DFT results

N2 adsorbed on (111)-oriented iridium after prior adsorption of 1.9 C₅H₅ groups per nm², lateral cell area: 1.61 nm² / rev-vdW-DF2 (remark: the layer has a lower arrangement that the search missed) / shortest adsorbate-to-substrate N–Ir bond distance: 1.89 angstrom / intra-adsorbate N–N bond length: 1.13 angstrom